DFT results

Formula & Space group & Case & Method & Result \\
\hline
Li$_2$CuSbS$_4$ & Pc & (001)-plane biaxial strain: +2% & r²SCAN & median optical excitation energy 4.914 eV; E$_{strain}$ 3.743 meV/atom; mean in-plane stress σ$_∥$ (positive = tensile) 1.518 GPa \\
copper gallium ditelluride (CuGaTe$_2$) & P$\bar{4}$m2 & - & mBEEF & median optical excitation energy 3.183 eV \\
O$_{2}$PbS$_{2}$SrZn$_{2}$ & P3m1 & uniaxial strain ∥ [11$\bar{2}$0]: -1.2% & r2SCAN+rVV10 & median optical excitation energy 6.249 eV; E$_{strain}$ 0.771 meV/atom; uniaxial normal stress (compression negative) -1.048 GPa \\
perovskite caesium cadmium fluoride & - & - & r2SCAN+rVV10 & median optical excitation energy 13.68 eV \\
Mg2GeO4 & C2/m & - & TPSS & median optical excitation energy 9.874 eV \\
Na$_2$CdBr$_4$ & Cmmm & under uniaxial strain of -2.25% in the [001] direction, other dimensions fixed & HSE06+BSE & median optical excitation energy 7.365 eV \\
Rb$_2$SnH$_5$F & I4mm & ε_[100] = +2.25%, uniaxial & TASK & median optical excitation energy 9.916 eV \\
Ca$_5$B$_3$O$_9$F & Cm & +4.5% shear deformation between [100] and [010] & GGA-PBEsol & median optical excitation energy 10.13 eV; E$_{strain}$ 4.020 meV/atom; shearing stress 2.263 GPa \\
LuAlB$_2$O$_6$ & R$\bar{3}$ & (0001)-plane biaxial strain: +2.4% & r²SCAN & median optical excitation energy 12.03 eV; E$_{strain}$ 13.73 meV/atom; mean in-plane stress σ$_∥$ (positive = tensile) 9.997 GPa \\
elemental nitrogen (N) & Pa$\bar{3}$ & - & r2SCAN+D3(BJ) & median optical excitation energy 12.15 eV \\
YGeTaO$_6$ & P312 & (0001) in-plane biaxial strain of -3%, no out-of-plane cell relaxation & mBJ & median optical excitation energy 11.21 eV \\
In$_3$Al$_2$As$_5$ & R3m & - & r2SCAN-L & median optical excitation energy 3.986 eV \\